Computed values

Compound  Symmetry  System  Method  Remark  Surface energy [J/m²]
Mn3Ge2  R-3m  (01-12) surface  DFT (r2SCAN)  -  1.2
Ta6AlSb  Pm-3  (221) surface  DFT (PBEsol)  -  2.2
Na2O2  P-62m  (21-32) surface  DFT (r2SCAN)  may be polar  0.8
magnesium rhodium germanide MgRhGe2  Cmcm  (113) slab  DFT (r2SCAN)  perhaps lowered by a distortion  1.0
La3Sb2S (10-13) surface  P-3m1  -  DFT (r2SCAN)  -  0.7
vanadium aluminium carbide MAX phase (10-10) surface  -  -  DFT (r2SCAN)  -  2.3
cadmium zinc telluride CdZn2Te3  Cc  (101) slab  r²SCAN+rVV10  -  0.4
KCoN  P21/c  (001) surface  DFT (r2SCAN)  -  0.5
V8Ga  R-3  (3-1-21) surface  DFT (r2SCAN)  -  2.5
Zn2Sn2As3P (100) surface  C2  -  r²SCAN+rVV10  may be polar  1.1
Cu6I5Br  P3m1  (01-12) surface  r²SCAN+rVV10  -  0.2
As16S17 (103) surface  P1  -  r²SCAN+rVV10  -  0.2
Ti2NbSi  P42/n  (001) surface  DFT (PBEsol)  -  2.4
titanium germanide Ti2Ge  P-62m  (11-21) slab  DFT (r2SCAN)  -  2.0
Ba3Lu2O6  I4/mmm  (101) surface  DFT (r2SCAN)  -  0.8
strontium calcium oxide Sr2CaO3  Fddd  (102) slab  DFT (r2SCAN)  -  0.8